Calculated properties

Task: estimate the r2SCAN+rVV10 result for the reaction SiH2I2 → SiH2I* + I* (opening one of the surface's Si-Si bonds) on Si(100)-2×1:H, with a single H on every dimer atom (cell footprint 1.18 nm²).
Answer: Si-Si separation at the saddle point (bond formed in the reaction) 3.08 Å, d_TS(I–Si) of the bond formed in the reaction 2.71 Å, Si–I separation at the saddle point for the bond that breaks 3.28 Å, Si-Si distance at the transition state, for a bond that the reaction breaks 2.61 Å and lower bound on the imaginary frequency of the transition state 36 cm-1